DFT results

crystal	space group	method	energy relative to the Imm2 order with 30% unlike pairs [meV/atom]
As2Mo2P	No. 38	MACE-MPA-0 (machine-learned potential)	-87.09